First-principles data

At the r2SCAN level, Ag$_3$SbS$_2$TeSe (No. 1) shows a density ρ of 5.537 g/cm³, an average nearest-neighbor distance of 2.511 Å, a cell parameter a of 5.977 Å, a unit cell dimension b of 6.047 Å, a unit-cell parameter c of 7.259 Å and a mean interatomic distance between selenium and its 4 nearest neighbouring atoms of 2.643 Å. At the r2SCAN level, Zn3AlO4 (I-42m) shows a density ρ of 5.064 g/cm³, an average nearest-neighbor distance of 1.885 Å, a cell parameter a of 4.561 Å, a unit-cell parameter c of 9.053 Å and an avg. NN distance at the Al site (4 neighbors) of 1.794 Å. At the PBEsol level, ZnGa2Se2 (R-3m) shows a density ρ of 4.767 g/cm³, an average nearest-neighbor distance of 2.669 Å, a cell parameter a of 3.727 Å, a unit-cell parameter c of 31.51 Å and an avg. NN distance at the Zn site (12 neighbors) of 3.647 Å. At the PBEsol level, ZrPtAg2 (Cmcm) shows a density ρ of 11.96 g/cm³, an average nearest-neighbor distance of 2.708 Å, a cell parameter a of 5.414 Å, a unit cell dimension b of 11.05 Å, a unit-cell parameter c of 4.661 Å and an avg. NN distance at the Ag site (12 neighbors) of 2.931 Å. At the r2SCAN level, NbRb$_3$O$_4$ (No. 44) shows a density ρ of 3.616 g/cm³, an average nearest-neighbor distance of 2.152 Å, a cell parameter a of 6.419 Å, a unit cell dimension b of 8.745 Å, a unit-cell parameter c of 6.762 Å and a d$_{avg}$ (Rb site to first-shell neighbours) of 2.816 Å. At the HSE06 level, ordered SnZnS$_{1.5}$Se$_{0.5}$ (No. 156) shows a density ρ of 4.071 g/cm³, an average nearest-neighbor distance of 2.488 Å, a cell parameter a of 3.903 Å, a unit-cell parameter c of 16.80 Å and an avg. NN distance at the Sn site (4 neighbors) of 2.929 Å. At the r2SCAN+rVV10 level, ZnSn3O4 (Pmm2) shows a density ρ of 5.957 g/cm³, an average nearest-neighbor distance of 2.097 Å, a cell parameter a of 3.774 Å, a unit cell dimension b of 7.614 Å, a unit-cell parameter c of 4.711 Å and an avg. NN distance at the Zn site (4 neighbors) of 1.999 Å. At the r2SCAN level, AlCaSbO (No. 186) shows a density ρ of 3.921 g/cm³, an average nearest-neighbor distance of 2.147 Å, a cell parameter a of 4.126 Å, a unit-cell parameter c of 11.77 Å and an avg. NN distance at the Sb site (3 neighbors) of 2.626 Å. At the r2SCAN level, CuMo$_2$Nb (No. 123) shows a density ρ of 9.517 g/cm³, an average nearest-neighbor distance of 2.687 Å, a cell parameter a of 3.799 Å, a unit-cell parameter c of 4.211 Å and an avg. NN distance at the Mo site (12 neighbors) of 2.786 Å. At the r2SCAN level, Ga$_4$GeP$_2$Se (No. 121) shows a density ρ of 4.669 g/cm³, an average nearest-neighbor distance of 2.405 Å, a cell parameter a of 5.577 Å, a unit-cell parameter c of 11.26 Å and an avg. NN distance at the P site (4 neighbors) of 2.385 Å. According to r2SCAN, AlAg$_2$Lu (No. 225) has a density ρ of 9.236 g/cm³, an average nearest-neighbor distance of 2.900 Å, a cell parameter a of 6.697 Å and an avg. NN distance at the Lu site (8 neighbors) of 2.900 Å. According to HSE06, Ag$_3$PO$_4$ (No. 121) has a density ρ of 5.945 g/cm³, an average nearest-neighbor distance of 1.854 Å, a cell parameter a of 4.924 Å, a unit-cell parameter c of 9.646 Å and an avg. NN distance at the Ag site (4 neighbors) of 2.371 Å. Measurements on Ag3PO4 (cubic, P-43n) find a density of 6.37 g/cm³ (298 K). At the PBEsol level, HfRb$_2$Br$_4$I$_2$ (No. 12) shows a density ρ of 4.682 g/cm³, an average nearest-neighbor distance of 2.869 Å, a cell parameter a of 13.52 Å, a unit cell dimension b of 7.594 Å, a unit-cell parameter c of 7.711 Å and an interaxial angle β in the conventional cell of 124.2 degrees. According to r2SCAN, Be2Hg2Se3Te (R3m) has a density ρ of 6.686 g/cm³, an average nearest-neighbor distance of 2.394 Å, a cell parameter a of 4.041 Å, a unit-cell parameter c of 41.29 Å and an avg. NN distance at the Hg site (4 neighbors) of 2.697 Å. At the r2SCAN level, PtSr$_2$O$_4$ (No. 65) shows a density ρ of 6.128 g/cm³, an average nearest-neighbor distance of 2.193 Å, a cell parameter a of 7.358 Å, a unit cell dimension b of 9.628 Å, a unit-cell parameter c of 3.322 Å and an avg. NN distance at the Sr site (6 neighbors) of 2.492 Å. According to r2SCAN, Na2SbInTe4 (P2/m) has a density ρ of 5.301 g/cm³, an average nearest-neighbor distance of 3.081 Å, a cell parameter a of 7.504 Å, a unit cell dimension b of 4.358 Å, a unit-cell parameter c of 7.999 Å and an interaxial angle β in the conventional cell of 108.3 degrees.